Calculated properties

1. La$_{6}$Sb$_{5}$S (C2/m): r2SCAN+rVV10 elastic modulus c$_{44}$ 50.4 GPa, elastic modulus c$_{55}$ 50.8 GPa, elastic modulus c$_{66}$ 36.2 GPa, elastic modulus c$_{15}$ -19.9 GPa, elastic modulus c$_{25}$ 19.8 GPa, elastic modulus c$_{35}$ 0.2 GPa